Calculated properties

tetragonal CdGeRb2Se4 (I-4) by HSE06 → calculated smallest direct gap 2.522 eV, median energy of the optical transitions 6.306 eV
monoclinic C6H8N2O2 (P21/c) by r2SCAN+D3(BJ) → longest distance from C to its first shell of neighbours 1.476 Å
rhombohedral Nb2Os3Sn2 (R3m), -2% uniaxial strain parallel to [0001] by rSCAN (remark: doubtful: the gap is so narrow that the bands may be crossed or inverted) → calculated smallest direct gap 0.935 eV
rhombohedral CoMoSi4 (R-3m) by PBEsol → volume 14.0 Å³ per atom